Simulation summary

- cubic dicalcium silicide: HSE calculated E_g^dir 1.05 eV [observed: Ca2Si (Pnma): band gap = 0.9 eV (298 K, from conductivity slope or optical absorption edge, not stated which)]
- cesium sodium selenide CsNaSe [#129]: HSE calculated E_g^dir 3.10 eV
- Hg3PI3 [Pm]: HSE calculated E_g^dir 1.71 eV
- CrCl [P4/nmm]: r2SCAN+U calculated E_g^dir 0.60 eV
- lithium copper sulfide Li3CuS2 [#115]: HSE calculated E_g^dir 3.33 eV
- lithium tin nitride LiSnN [#156]: HSE calculated E_g^dir 2.12 eV
- SnMo4S8 [F-43m]: r²SCAN calculated E_g^dir 0.52 eV
- B2CS [#122]: HSE calculated E_g^dir 2.22 eV